First-principles data

PBEsol predicts that the (110) surface plane of orthorhombic HfTiSi4 in F222 (4.2 Å thick film) has a calculated band gap of 0.00 eV.
PET-MAD-S 1.6 (machine-learned potential) gives tetragonal Ta2NbRu3 in P4/mmm an energy of formation of -0.33 eV per atom.
BEEF-vdW gives the (10-10) surface plane of hexagonal HfNiGe in P63mc (3.5 Å thick film) a calculated band gap of 0.00 eV.
PBEsol predicts that monoclinic UMo2O6 in C2/m has a largest spin moment on one atom of 1.473 μB.
HSE06 gives the (101) surface plane of tetragonal SnGeSe4 in P-42c (5.0 Å thick film) an ionization potential of 6.66 eV.
r2SCAN gives tetragonal Re2Pd5Cu in I4/mmm (remark: doubtful) a net moment of 0.73 μB per atom.
GAM gives the (110) surface of Ca3SiO4Br2 in P-1 (8.8 Å film) an electron affinity of 2.32 eV.
r2SCAN predicts that the (10-11) surface of SrMg2F6 in P-31m (13.6 Å film) (remark: doubtful: it includes the strain energy of another functional's geometry) has a surface energy of 0.62 J/m².
PBEsol gives the (11-20) surface plane of rhombohedral Pb2CGe in R3m (6.1 Å thick film) a density of states within about 0.2 eV of the Fermi level of 0.328 states/eV per atom.
r2SCAN+SOC gives a Cu atom occupying a Sn lattice site in hexagonal Ti3Sn (1 out of 6) a density of states within about 0.4 eV of the Fermi level of 1.065 states/eV per atom.
vdW-DF2 gives a neutral Cu-site vacancy (6-fold site) in tetragonal CaCu2Zn2 in I4/mmm (30-atom supercell, elemental reference states) (remark: doubtful: it includes the strain energy of another functional's geometry) a defect formation energy of -0.32 eV.
HISS gives the (100) surface plane of orthorhombic InGa4P4Sb in Imm2 (6.0 Å thick film) a calculated band gap of 1.25 eV.